Calculated properties

harmonic transition-state theory on optB88-vdW//rev-vdW-DF2 predicts that the reaction chd* → cyclo[CH2CHCHCHCHCH]* + H* on Mo(110) precovered with 10.7 O per nm² (1.12 nm² cell, chd: 1,3-cyclohexadiene) (remark: the same calculation in rev-vdW-DF2 missed its lab check on clean surfaces' barriers; the layer has a lower arrangement that the search missed; the layer rearranges into a higher form than its reference, and a lower one may exist; any barrier to entering the layer is left out; may be too fast, as any rise to the separated fragments isn't counted) has a log10 of the reactive sticking probability at 300 °C, assuming no blocking by the layer of 0.0. harmonic transition-state theory on optB88-vdW//rev-vdW-DF2 gives Ru(CH2CHCHCH2)(CO)3* → Ru(CO)3* + CH2CHCHCH2* on Ru(0001) precovered with 10.1 O atoms/nm² (surface cell area 1.59 nm²) (remark: the same calculation in rev-vdW-DF2 missed its lab check on clean surfaces' barriers; the barrier may be too high, as the path starts above the reactants' lowest state; only an estimate, as no saddle converged; may be too fast, as any rise to the separated fragments isn't counted) a log10 of the reactive sticking probability at 300 °C, assuming no blocking by the layer of 0.0. harmonic transition-state theory on r2SCAN+rVV10//rev-vdW-DF2 predicts that the surface reaction HCOOH* → COOH* + H* on the (111) face of rhodium at an initial methylcyclopentadienyl (MeCp) coverage of 1.9 nm⁻² (surface cell area 1.57 nm²) (remark: the same calculation in rev-vdW-DF2 missed its lab check on clean surfaces' barriers; any barrier to entering the layer is left out; the slab's lower magnetic state isn't used) has a log10 of the reactive sticking probability at 300 °C, assuming no blocking by the layer of -0.1.